Computed values

## gas-phase abstraction WH2Cp2 + NH2 → WHCp2 + NH3
ωB97X-D3(BJ) results
Hirshfeld atomic charge of tungsten in product 1: 0.20 e
length of the newly formed N–H bond in the second product: 1.01 Å
Mayer bond order of the second product's new nitrogen–hydrogen bond: 1.00
net charge on N in the second product from Hirshfeld population analysis: -0.33 e

## gas-phase abstraction from WBr5 by atomic hydrogen to form WBr4 and HBr
ωB97X-D3(BJ) results
Hirshfeld atomic charge of tungsten in product 1: 0.36 e
length of the newly formed H–Br bond in the second product: 1.42 Å
Mayer bond order of the second product's new hydrogen–bromine bond: 0.99